Computed values

the gas-phase oxidative addition Rh(Me-amd)(CO)2 + H2 → RhH2(Me-amd)(CO)2 (Me-amd: N,N'-dimethylacetamidinate) was studied in ωB97M-V//ωB97X-D3(BJ), where its κ_Eck at 100 °C for the highest-lying TS equals 1.1, its κ_Eck at 200 °C for the highest-lying TS equals 1.1, its κ_Eck at 300 °C for the highest-lying TS equals 1 and its κ_Eck at 400 °C for the highest-lying TS equals 1.

Within ωB97M-V//ωB97X-D3(BJ), the gas-phase ligand exchange Pt(CH3)2(cod) + SiH2Cl2 → Pt(CH3)(cod)Cl + SiH2ClCH3 (cod: 1,5-cyclooctadiene) is found to have a κ_Eck at 100 °C for the highest-lying TS of 1, a κ_Eck at 200 °C for the highest-lying TS of 1, a κ_Eck at 300 °C for the highest-lying TS of 1 and a κ_Eck at 400 °C for the highest-lying TS of 1.

the gas-phase oxygen transfer Ir(acac) + N2O → IrO(acac) + N2 (acac: acetylacetonate) was studied in ωB97M-V//ωB97X-D3(BJ), where its Eckart-barrier tunneling enhancement factor at the highest saddle point of the singlet route at 100 °C equals 1, its Eckart-barrier tunneling enhancement factor at the highest saddle point of the singlet route at 200 °C equals 1, its Eckart-barrier tunneling enhancement factor at the highest saddle point of the singlet route at 300 °C equals 1 and its Eckart-barrier tunneling enhancement factor at the highest saddle point of the singlet route at 400 °C equals 1.

the gas-phase ligand exchange Ir(acac)(CO)2 + Al(CH3)2Cl → IrCl(CO)2 + Al(acac)(CH3)2 (acac: acetylacetonate) was studied in ωB97M-V//ωB97X-D3(BJ), where its κ_Eck at 100 °C for the highest-lying TS equals 1, its κ_Eck at 200 °C for the highest-lying TS equals 1, its κ_Eck at 300 °C for the highest-lying TS equals 1 and its κ_Eck at 400 °C for the highest-lying TS equals 1.

the gas-phase reaction WF6 + SiF(OH)(OSiH3)2 → W(OSiF(OSiH3)2)F5 + HF (second reactant: a molecular model of a silanol beside a fluoride; surface modeled: silica) was studied in ωB97M-V//ωB97X-D3(BJ), where its κ_Eck at 100 °C for the highest-lying TS equals 1.1, its κ_Eck at 200 °C for the highest-lying TS equals 1.1, its κ_Eck at 300 °C for the highest-lying TS equals 1 and its κ_Eck at 400 °C for the highest-lying TS equals 1.

Within ωB97M-V//ωB97X-D3(BJ), the gas-phase reaction CH3CH2OH + SiH(NH2)3 → H2 + Si(NH2)3(OCH2CH3) (second reactant: a molecular model of a hydride on nitride; surface modeled: silicon nitride) is found to have a κ_Eck at 100 °C for the highest-lying TS of 2, a κ_Eck at 200 °C for the highest-lying TS of 1.5, a κ_Eck at 300 °C for the highest-lying TS of 1.3 and a κ_Eck at 400 °C for the highest-lying TS of 1.2.

Within ωB97M-V//ωB97X-D3(BJ), the gas-phase protolysis CrO2Cl2 + HCOOH → CrO2(HCOO)Cl + HCl is found to have a κ_Eck at 100 °C for the highest-lying TS of 1, a κ_Eck at 200 °C for the highest-lying TS of 1, a κ_Eck at 300 °C for the highest-lying TS of 1 and a κ_Eck at 400 °C for the highest-lying TS of 1.

the gas-phase protolysis In(CH3)3 + HCOOH → In(HCOO)(CH3)2 + CH4 was studied in ωB97M-V//ωB97X-D3(BJ), where its κ_Eck at 100 °C for the highest-lying TS equals 1, its κ_Eck at 200 °C for the highest-lying TS equals 1, its κ_Eck at 300 °C for the highest-lying TS equals 1 and its κ_Eck at 400 °C for the highest-lying TS equals 1.